First-principles data

crystal & symmetry & system & functional & remark & result \\
\hline
Rh4NiSi2 & R-3m & neutral Rh vacancy (5-fold site), 28-atom cell & DFT-PBEsol & - & density of states within about 0.4 eV of the Fermi level 0.804 states/eV per atom \\
LaGa4Al & Cmcm & - & DFT-PBEsol & - & density of states within about 0.4 eV of the Fermi level 0.448 states/eV per atom \\
Al₂CuCo₂ & R3̄m & Pt_Co defect, 1/14 substitution & DFT-PBEsol & - & density of states within about 0.4 eV of the Fermi level 0.966 states/eV per atom; spin polarisation near the Fermi level -37.58 %; net spin moment of the cell 11.24 μB; largest spin moment on one atom 0.976 μB \\
Sn₇Ru₅ & I4mm & - & DFT-HSE06 & doubtful: the average over energy may be far from the value at the Fermi level itself, and can even change the other way & density of states within about 0.4 eV of the Fermi level 0.514 states/eV per atom \\
SnSc₄SbTe₂ & P2/m & Br_Te defect (site 1 of 2), Br doping level: 12.5% & DFT-PBEsol & - & density of states within about 0.4 eV of the Fermi level 0.414 states/eV per atom \\
Zn₄AuZr & P6/mmm & Nb_Zr defect, 1/6 substitution & DFT-PBEsol & - & density of states within about 0.4 eV of the Fermi level 0.400 states/eV per atom \\
Ir₂TaZr & P4/mmm & Co_Ir defect, 1/16 substitution & rMS-RPBEl & - & density of states within about 0.4 eV of the Fermi level 0.714 states/eV per atom \\
Ru₃TaB & Pm3̄m & W_Ta defect, 1/8 substitution & DFT (LDA) & - & density of states within about 0.4 eV of the Fermi level 0.329 states/eV per atom \\
Ti₃SiC & Cmcm & Zr_Ti defect (14-fold site), 1/18 substitution & DFT-PBEsol & - & density of states within about 0.4 eV of the Fermi level 0.602 states/eV per atom \\
SnNbTi₂ & Ama2 & - & optB88-vdW & - & density of states within about 0.4 eV of the Fermi level 1.393 states/eV per atom \\
Sc₈As₃SeS₄ & R3̄m & I_S defect (site 1 of 2), 1/8 substitution & DFT-PBEsol & - & density of states within about 0.4 eV of the Fermi level 0.457 states/eV per atom \\
Ga₂V₂Nb & C2/m & Va_Nb[0] defect, periodic cell with 30 atoms & HISS & - & density of states within about 0.4 eV of the Fermi level 0.389 states/eV per atom \\
Ga₂Co₂Y & I4/mmm & - & r²SCAN+rVV10 & - & density of states within about 0.4 eV of the Fermi level 0.585 states/eV per atom \\
Sc8Hf2Zr & P-1 & - & optB88-vdW & - & density of states within about 0.4 eV of the Fermi level 1.603 states/eV per atom \\
L10 IrV & - & Ru_Ir defect, 1/16 substitution & DFT-PBEsol & - & density of states within about 0.4 eV of the Fermi level 1.078 states/eV per atom \\
SnZrScC & P6̄m2 & P_C defect, 1/8 substitution & DFT (LDA) & - & density of states within about 0.4 eV of the Fermi level 0.359 states/eV per atom \\
Cu4MnTe4 & I-42m & I substituting for Te, 1 in 16 & vdW-DF2 & - & density of states within about 0.4 eV of the Fermi level 0.382 states/eV per atom; spin polarisation near the Fermi level 52.97 %; net spin moment of the cell 13.07 μB; largest spin moment on one atom 3.550 μB \\
WMoRu6 & P-3m1 & neutral Mo-on-Ru antisite (next to 3 Mo, 8 Ru and 1 W), 48-atom cell & DFT-PBEsol & - & density of states within about 0.4 eV of the Fermi level 0.970 states/eV per atom \\
Co₈WNbTa₂ & P3m1 & Nb_Ta[0] defect (next to 12 Co, 3 Ta and 1 W), periodic cell with 36 atoms & DFT-HSE06 & doubtful: the cells may be in different spin or electronic states, so their differences needn't come from the stated change & density of states within about 0.4 eV of the Fermi level 0.473 states/eV per atom; spin polarisation near the Fermi level -0.31 %; net spin moment of the cell 55.39 μB; largest spin moment on one atom 2.212 μB \\
V₂Te & P4/nmm & N_Te defect, 1/8 substitution & rVV10 & - & density of states within about 0.4 eV of the Fermi level 0.852 states/eV per atom \\
Zn₈Au₃La₃ & P1̄ & Auᵢ[0] defect, periodic cell with 28 atoms & vdW-DF-cx & - & density of states within about 0.4 eV of the Fermi level 0.497 states/eV per atom \\
B20 AlPd & - & Nb_Al defect, 1/16 substitution & DFT (LDA) & - & density of states within about 0.4 eV of the Fermi level 0.224 states/eV per atom \\
ScAl2 & Cmmm & neutral H interstitial, 72-atom cell & DFT (LDA) & - & density of states within about 0.4 eV of the Fermi level 0.401 states/eV per atom \\
Sn4Si3Ge5 & Cm & Ga substituting for Sn (site 2 of 4), 6.25% Ga & DFT-HSE06 & - & density of states within about 0.4 eV of the Fermi level 0.083 states/eV per atom \\